Within RPBE + dilute-defect thermodynamics, Ta_Al–Al_i complex in Al3Ta (tantalum trialuminide) (space group I4/mmm, tetragonal) (most stable configuration found, D0_22 phase) (remark: not checked against measurements) is found to have an effective formation energy at 300 °C in the stoichiometric crystal of 4.98 eV and an effective formation energy at 300 °C with 0.2 at.% excess Ta of 4.11 eV.
W_Si–Si_i complex in WSi2 (tungsten silicide) (space group I4/mmm, tetragonal) (lowest-energy configuration found) was studied in PBEsol + dilute-defect thermodynamics (remark: not checked against measurements; may not be converged with the cell's size), where its effective formation energy at 300 °C in the stoichiometric crystal equals 9.46 eV, its effective formation energy at 300 °C with 0.2 at.% excess Si equals 11.46 eV and its effective formation energy at 300 °C with 0.2 at.% excess W equals 6.20 eV.